| crystal | symmetry | functional | atomic volume [Å³ per atom] |
|---|---|---|---|
| Hf2FeRh | P4/mmm, no. 123 | PET-OMat-S (machine-learned potential) | 16.5 |
| Ba2CuO2F | R-3m | r²SCAN | 21.5 |